First-principles data

Crystal; Symmetry; System; Theory; Remark; Result
CsLiHg4Bi2; P3m1; -; revTPSS; doubtful: it includes the strain energy of another functional's geometry; formation energy from the elements -0.14 eV/atom
ScIrCoGe; F-43m; -; GGA-PBEsol; -; Debye temperature derived from elastic moduli 330.0 K
Fe3Pt2; I4/mmm; constrained to the Fe3Co2 lattice; PBEsol+DMFT; -; "max. long-lived d moment (PM state) 1.463 Bohr magnetons; maximum instantaneous local moment of a d shell 2.168 Bohr magnetons"
W8Pt; I4/mmm; -; PET-MAD-S 1.6 (machine-learned potential); -; volume per atom 15.9 Å^3/atom
La3Hg2Sn4; C2/m; -; HSE; -; volume per atom 29.3 Å^3/atom
Ti6CSe2; C2/m; -; SevenNet-l3i5 (machine-learned potential); -; lowest q = 0 optical phonon frequency ν_opt (minus sign if imaginary) 96.09 cm-1
ordered Hg0.5Zn0.5O; R-3m; -; HSE; -; calculated direct band gap 2.477 eV
C7H5Br2NO2; P-1; at a pressure of 2 GPa; PBEsol+D3; -; hole effective mass m_h* harmonically averaged over directions 2.543 m_e
FrAuCu2S2; C2/m; -; r²SCAN; -; volume per atom 29.2 Å^3/atom
HfZrNi8As4; Cmmm; -; r²SCAN; -; volume per atom 13.1 Å^3/atom
calcium astatide (CaAt2); P-3m1; +1% equibiaxial strain in (0001); GGA-PBEsol; -; hole effective mass m_h* harmonically averaged over directions 0.580 m_e
hafnium disilicide (HfSi2); P6222; -; r²SCAN; -; DOS near E_F (about ±0.2 eV) 0.316 states/eV per atom